Calculated properties

| Crystal | Space group | Case | Functional | Remark | Result | experiment |
|---|---|---|---|---|---|---|
| inverse spinel magnesium orthostannate | Imma | sheared by +3% between the [010] and [001] axes | PET-MAD-S 1.6 (machine-learned potential) | - | energy relative to the unstrained cell 3.356 meV/atom; shear stress 3.103 GPa | - |
| Ge2SbS2I3 | Cmcm | external pressure of 1 GPa | rev-vdW-DF2 | - | volume 27.0 Å³/atom | - |
| Ga4PN2Sb | I-42m | - | DFT-PBEsol | - | density 5.621 g/cm³; mean distance to the nearest neighbour 2.153 Å; lattice constant a 5.125 Å; lattice constant c 10.34 Å; mean distance from the N site to its 4 nearest neighbours 2.064 Å | - |
| CaPbZr2O6 | P4/mmm | - | SevenNet-l3i5 (machine-learned potential) | - | volume 14.7 Å³/atom | - |
| Hf4CdAlC2 | P-6m2 | - | MACE-MPA-0 (machine-learned potential) | - | lowest optical phonon at the zone centre (negative if imaginary) 43.70 cm⁻¹ | - |
| La2GaInO6 | R-3 | - | MACE-MPA-0 (machine-learned potential) | - | formation energy -2.73 eV/atom | - |
| Si2CGe | Pmn21 | under biaxial strain of +1.5% in the (001) plane | revPBE+D3(BJ)+SOC | - | density of states within about 0.2 eV of the Fermi level 0.118 states/eV per atom | - |
| Li2N3 | C2/m | - | PBE+D3(BJ) | - | lattice constant a 5.209 Å; lattice constant b 11.64 Å; lattice constant c 3.298 Å; density 2.117 g/cm³; mean distance to the nearest neighbour 1.605 Å; β of the conventional cell 118.7 ° | - |
| FeVSbO6 | P42nm | - | PBE+U | - | lattice constant a 4.637 Å; lattice constant c 9.258 Å | - |
| AuBiCl4 | C2/m | - | PBE+D4 | doubtful | hole mass (harmonic mean over directions) 1.787 m_e | - |
| YAg2Al3 | P6/mmm | on the lattice of YNi2Al3 | DFT-PBEsol | - | density of states within about 0.4 eV of the Fermi level 0.363 states/eV per atom | - |
| MoReS6 | P4/m | - | MACE-MPA-0 (machine-learned potential) | - | volume 21.0 Å³/atom | - |
| RuIrNiCu | Pmm2 | -0.5% axial strain in the [100] direction | DFT-PBE | doubtful | uniaxial stress, positive in tension -1.798 GPa | - |
| anatase titanium dioxide | I41/amd | under biaxial strain of -3% in the (001) plane | r²SCAN0 | - | calculated band gap 5.11 eV | unstrained TiO2 (anatase, I41/amd): band gap = 3.2 eV |
| In2AlAs3 | P3m1 | -3% axial strain in the [1-100] direction | GW (G0W0 from PBE) | - | calculated band gap 0.66 eV | - |
| HfZrO4 | P-4m2 | +3% uniaxial strain along [001] | DFT-PBE | without LO-TO splitting | highest zone-center phonon 641 cm-1 | - |